Simulation summary

1. ZB AsGa, defect pair of Mg on the Ga site and an As vacancy, charge +1, spin 1/2, about C3v symmetry, nucleus: As with 4 Ga at 2.43 to 2.49 Å, 2.43 Å from the atom with the most spin, mean of 3 alike: DD-PBE0 on HSE06 geometries (remark: this charge is never the stable one; not fully relaxed) quadrupole coupling constant e²qQ/h of ⁷⁵As 36.0 MHz, net spin within the atom's Voronoi cell 0.016 electrons
2. gas-phase dissociative ionization e⁻ + Hf(OMe)4(py) → Hf(OMe)4⁺ + pyridine + 2 e⁻, py: pyridine: r²SCAN-D4//ωB97X-D3(BJ) (remark: not checked against measurements) 0 K thermochemical threshold energy 9.42 eV
3. cubic Ni3Si (Pm-3m), Au on the Ni site, Δμi ≤ 0 and vacancy E_f ≥ 0 as the only bounds on the rich limits, no limits from other compounds: optB86b-vdW on r²SCAN geometries (remark: not checked against measurements) solution energy of Au under Ni-rich conditions, relative to bulk Au 1.35 eV, solution energy of Au under Si-rich conditions, relative to bulk Au 0.75 eV
4. tetragonal MoSi2 (I4/mmm), Mg interstitial migration: r2SCAN μ(Mg) in the lowest-energy state 0 Bohr magnetons, relaxation volume Ω_rel of the lowest-energy state 23.5 Å³, shortest Mg-Si distance in the lowest-energy state 2.60 Å, shortest Mg-Mo distance in the lowest-energy state 2.67 Å